First-principles data

| formula | case | functional | remark | result |
|---|---|---|---|---|
| a-Ga2O3 | O atom (bonded to 3 Ga at 1.87 to 1.94 Å), sample 6, generated by quenching, no defect introduced | HSE06 on r²SCAN geometries | such values missed their lab check; a learned potential made the glass | ¹⁷O NMR quadrupolar coupling parameter C_Q 6.42 MHz |
| a-In–Ga–Zn–O with cation ratio In:Ga:Zn = 2:1:2 | Zn atom (bonded to 4 O; 2.66 Å from the defect) at an O vacancy (charge +2; the missing O was bonded to 1 In, 1 Ga and 1 Zn; nearest metals Zn at 2.7 Å, Zn at 2.7 Å, Ga at 2.8 Å, In at 3.1 Å and Ga at 3.6 Å) | r2SCAN | not checked against measurements; a learned potential made the glass; includes a lasting rearrangement of the glass; without the cell's charged background, about 0.2 eV higher per unit of positive charge; with the core hole its sign may differ | initial-state Zn 1s binding energy relative to the average for zinc in the defect-free film 0.43 eV; initial-state ΔBE(Zn 1s) vs. the same atom without the defect 0.36 eV |
| the aqueous cleavage of the Si-H bond of SiH(SiH3)2-H (a cluster model of silicon) by F⁻ | 6 further explicit waters, etchant at 1 mol/L, associative path | LC-ωPBE-D3(BJ)/SMD//B3LYP-D4 | this method missed its lab check | Gibbs free energy barrier at 25 °C (largest rise from the reactants or any preceding minimum) 110.4 kJ/mol; common logarithm of the transition-state theory (TST) rate per bond per second in 1 molar etchant at 25 °C -6.5 |
| the aqueous cleavage of the Si-Si bond of SiF3-SiH3 (a cluster model of silicon) by F⁻ with NH4⁺ | 3 further explicit waters, etchant at 1 mol/L, its parts already together, associative path | ωB97M-V/SMD//B3LYP-D4 | this method missed its lab check | ΔG(separated reactants → product complex) at 25 °C -132.2 kJ/mol |
| (0001)-oriented α-Al2O3 with its surface hydroxylated to 15.3 bridging OH per nm² | C atom (in C8H17Cu2N2; bonded to H, N and 2 C; one of 2 alike) of the adsorbed product of the step O-H* + [Cu(iPr-amd)]2 → O-Cu2(iPr-amd)* + HiPr-amd (iPr-amd = N,N'-diisopropylacetamidinato), coverage = 0.73/nm2 | HSE06 ΔSCF on r²SCAN+rVV10 geometries | its lab check passed, but had no case like this; the product may have lower forms | C 1s core-level binding energy (CLBE, from the surface's pre-adsorption vacuum level, aligned to one measured peak) 290.39 eV |
| reaction Ti(N(CH3)2)2Cl2* → Ti(N(CH3)2)2Cl* + Cl* on Si-terminated C54-TiSi2(111) precovered with 5.1 I per nm² | supercell area of 1.36 nm² | r²SCAN+rVV10//rev-vdW-DF2 | the same calculation in rev-vdW-DF2 missed its lab check on clean surfaces' barriers; the barrier may be too high, as the path starts above the reactants' lowest state; the layer rearranges into a higher form than its reference, and a lower one may exist; any barrier to entering the layer is left out | apparent activation barrier, referenced to the gas-phase reactant -0.29 eV |
| a-In–Ga–Zn–O with cation ratio In:Ga:Zn = 3:1:2 | O atom (bonded to 3 In and 1 Ga; 2.42 Å from the defect) at an O vacancy holding two H (charge 0; as two H on metals; the missing O was bonded to 1 In and 2 Zn; nearest metals Zn at 2.0 Å, In at 2.0 Å, Zn at 2.3 Å, In at 3.2 Å and Ga at 3.5 Å) | LAK on r²SCAN geometries | such values missed their lab check; a learned potential made the glass | ¹⁷O NMR quadrupolar coupling parameter C_Q -3.28 MHz |
| reaction Ni(dmap)2* → Ni(CH3N(CH3)CH2C(CH3)O)(dmap)* + H* on Al/Ni-terminated NiAl(110) precovered with 11.0 H per nm² | 1.64 nm² cell, dmap: 1-dimethylamino-2-propoxide | harmonic transition-state theory on RPBE//rev-vdW-DF2 | the saddle has no imaginary mode on a rigid slab; may be too fast, as any rise to the separated fragments isn't counted | log10(kf/s⁻¹) at 200 °C -8.3; log10(kf/s⁻¹) at 300 °C -4.8; log10(kf/s⁻¹) at 400 °C -2.3 |